r2SCAN predicts that an O atom (bonded to 2 In and 1 Zn; to 3 In and 1 Zn without the defect; 2.74 Å from the defect) at an O vacancy (charge 0; the missing O was bonded to 2 In, 1 Ga and 1 Zn; nearest metals Ga at 1.5 Å, Zn at 2.2 Å, In at 2.3 Å, In at 2.8 Å and Ga at 3.3 Å) in amorphous InGaZnO4 (cooled at 270 K/ps) (remark: not checked against measurements; a learned potential made the glass; with the core hole its sign may differ) has an initial-state O 1s binding energy relative to the average for oxygen in the defect-free film of -0.16 eV and an initial-state contribution to the O 1s binding energy shift, referenced to the same atom with no defect present of 0.12 eV.